amorphous indium-zinc oxide (1:5 In:Zn), O atom (bonded to 4 Zn; 3.48 Å from the defect) at interstitial H (charge +1; as a hydroxyl; nearest metals Zn at 2.3 Å, Zn at 2.4 Å, Zn at 2.6 Å, Zn at 2.7 Å and Zn at 2.8 Å)
functional: r2SCAN meta-GGA
remark: not checked against measurements; a learned potential made the glass; includes a lasting rearrangement of the glass; without the cell's charged background, about 0.2 eV higher per unit of positive charge; with the core hole its sign may differ
O 1s binding energy shift in the initial-state approximation, relative to the O mean in the pristine film: 0.04 eV
initial-state O 1s core-level shift (CLS) from the same atom's binding energy in the pristine structure: 0.17 eV

monoclinic zirconia, Cl dopant on an O site next to a Nb dopant on a Zr site, charge -2, on the O site with 3 Zr at 2.05 to 2.16 Å, atom: Nb with 5 O at 2.03 to 2.25 Å, 1 Cl at 2.46 Å and 1 Zr at 2.74 Å, part of the defect
functional: HSE06 ΔSCF on r²SCAN geometries
remark: such values missed their lab check, which had only other elements
Nb 3d core-level shift with respect to Nb_Zr in the +1 charge state: -5.63 eV

the reaction SiH2I2* → SiH2I* + I* on Si-terminated tetragonal WSi2(112) precovered with 6.4 Br per nm², 1.24 nm² cell
functional: optB88-vdW//rev-vdW-DF2
remark: not checked against measurements; the surface itself rearranges; the layer rearranges into a higher form than its reference, and a lower one may exist; the layer has a lower arrangement that the search missed
reaction energy relative to isolated adsorbed species, without coadsorbate interactions: 0.32 eV

wurtzite gallium nitride in No. 186, Sc dopant on a Ga site next to a N interstitial, charge +2, spin 1/2, about Cs symmetry, nucleus: Ga with 4 N at 1.89 to 2.04 Å, 2.04 Å from the atom with the most spin, mean of 2 alike
functional: HSE06 hybrid DFT
remark: the isotropic part lacks core polarization
A<sub>iso</sub>(⁶⁹Ga): 26.3 MHz
axial hyperfine coupling constant b of ⁶⁹Ga (with A∥ = a + 2b): 21.0 MHz

Co(CO)<sub>3</sub>(NO)* → Co(CO)<sub>2</sub>(NO)* + CO* step on Si-terminated CoSi<sub>2</sub>(111) already holding 5.4 CH<sub>3</sub>* per nm², 1.12 nm² surface supercell
functional: rev-vdW-DF2
remark: this method missed its lab check on clean surfaces' barriers; the surface itself rearranges; it binds differently on the clean surface; the clean surface's value is doubtful
ΔΔE_TS (covered − clean, each vs. gas phase): -0.46 eV

clean (110) facet of NiAl, ordered monolayer of the thiol C7H8S (R-SH → RS* + ½ H2, R = benzyl)
functional: BEEF-vdW on rev-vdW-DF2 geometries
remark: not checked against measurements; a small difference, which magnifies errors
grafting energy per additional molecule between grafting densities of 3.46 and 4.33 nm⁻² (negative = favourable): -1.0 eV

clean β-Ga<sub>2</sub>O<sub>3</sub>(010) surface, Si atom (in C3H9Si; bonded to 3 C, and to O of the surface) of reacted SiMe3Cl (split into C3H9Si (on O) and Cl (on Ga)), adsorption density 0.73 nm⁻²
functional: r²SCAN ΔSCF on r²SCAN+rVV10 geometries
remark: not checked against measurements; the surface is metastable, as it has a lower form; other products may be lower
Si 2p3/2 binding energy shift relative to Si bonded to 3 C and one Cl in gas-phase SiMe3Cl: -0.07 eV
initial-state contribution to the Si 2p3/2 core-level binding-energy shift relative to Si bonded to 3 C and Cl in gaseous SiMe3Cl: 0.93 eV
screening part of the silicon 2p3/2 chemical shift, ref. Si bound to 3 C and Cl in gaseous TMCS: -1.00 eV

hexagonal titanium in No. 194, cobalt on the titanium sublattice at the γ<sub>us</sub> configuration for (10-10) slip by 1/3[-12-10]
functional: r2SCAN meta-GGA
remark: not checked against measurements; a lower structure may be missing; this method probably overstates the magnetism
segregation energy at the site closest to the fault plane (negative = bound): -0.163 eV
minimum segregation energy among sites near the fault, negative if attractive: -0.527 eV

gas-phase formation of Al(CH<sub>3</sub>CH<sub>2</sub>O)(CH<sub>3</sub>)<sub>2</sub> and H<sub>2</sub> from AlH(CH<sub>3</sub>)<sub>2</sub> and CH<sub>3</sub>CH<sub>2</sub>OH by protonolysis
functional: ωB97X-D3(BJ)
activation entropy at 298 K and 1 bar relative to the separated reactants on the singlet surface: -173.8 J/(mol K)
zero-point energy correction to the activation enthalpy from separated reactants (singlet pathway): -1.4 kJ mol⁻¹

HfO2 in Pca21, N on O's site next to Ti on Hf's site, charge 0, spin 1/2, on the O site with 3 Hf at a mean 2.10 Å, about C1 symmetry, nucleus: Ti with 1 N at 1.94 Å and 6 O at 2.03 to 2.28 Å, part of the defect, 1.94 Å from the atom with the most spin
functional: DD-PBE0 on HSE06 geometries
remark: this charge is never the stable one; the electron may be partly the host's own
Voronoi spin population of the atom: -0.017 electrons

monatomic hydrogen adsorbed on the (110) facet of RhAl terminated by both Al and Rh after uptake of 3.0 chlorine adatoms per square nanometer, 1.01 nm² surface supercell
functional: r²SCAN+rVV10//rev-vdW-DF2
remark: the same calculation in rev-vdW-DF2 missed its lab check on clean surfaces
formation energy relative to H<sub>2</sub>(g): -0.68 eV
change in E<sub>ads</sub> with respect to the pristine surface (positive = less strongly bound): -0.08 eV

otherwise Cl-covered Si(001)-2×1, reaction Si2Cl6(g) → Si2Cl5* + Cl* (dissociative adsorption) at the two atoms of one dimer (bare Si and bare Si), 2.36 nm² cell
functional: transition-state theory on RPBE//r²SCAN+rVV10
remark: r2SCAN+rVV10 missed its lab check on barriers
log10 of the number of barrier crossings per second per free site from the gas at 1 Torr and 400 °C: -8.9
log10 of the number of barrier crossings per second per free site from the gas at 1 Torr and 600 °C: -6.8
log10 of the number of barrier crossings per second per free site from the gas at 1 Torr and 800 °C: -5.4
log10 of the number of barrier crossings per second per free site from the gas at 1 Torr and 1000 °C: -4.4

bare hexagonal La<sub>2</sub>O<sub>3</sub>(0001) surface, C atom (bonded to O and 2 C) of intact adsorbed hexafluoroacetylacetone (enol), adsorption density 0.83 nm⁻²
functional: HSE06 ΔSCF on r²SCAN+rVV10 geometries
remark: its lab check passed, but had no case like this; a little less sure, as it converged slowly
C 1s binding energy (referenced to the vacuum level of the adsorbate-free surface, calibrated to one measured line): 291.80 eV

amorphous In-Ga oxide (In:Ga = 1:2), O atom (bonded to 1 In and 2 Ga; 3.50 Å from the defect) at an O vacancy (charge +2; the missing O was bonded to 1 In and 2 Ga; nearest metals In at 2.4 Å, Ga at 2.5 Å, Ga at 2.6 Å, Ga at 2.8 Å and Ga at 3.2 Å)
functional: LAK on r²SCAN geometries
remark: such values missed their lab check; a learned potential made the glass; includes a lasting rearrangement of the glass
¹⁷O quadrupolar coupling constant C_Q: 4.56 MHz

α-cristobalite SiO2(101) with 2.4 OSiMe3 and 2.4 OH per nm², C atom (in a molecule with no bond to the surface; bonded to 3 H and N; one of 4 alike) of intact adsorbed W(NtBu)2(NMe2)2, coverage 0.61 per nm²
functional: HSE06 ΔSCF on r²SCAN+rVV10 geometries
remark: not checked against measurements; one of several forms of this termination
core-level C 1s binding-energy shift relative to C bonded to 3 H and N in gaseous W(NtBu)2(NMe2)2: -0.91 eV

oxygen interstitial (O_i) in amorphous In-Ga oxide with In:Ga = 3:1, site whose q = 0 optimized structure is a peroxide, cation distances 2.04 Å (Ga) and 2.14 Å (In) for one O, 2.16, 2.32 and 2.40 Å (all In) for the other, n-type limit with E<sub>F</sub> at the CBM, ½O<sub>2</sub> reservoir
functional: HSE06 hybrid DFT
remark: a learned potential made the glass; not checked against measurements, and a related check on crystals missed; one site in one model; includes a lasting rearrangement of the glass
charged-state formation energy (q = -2): -0.04 eV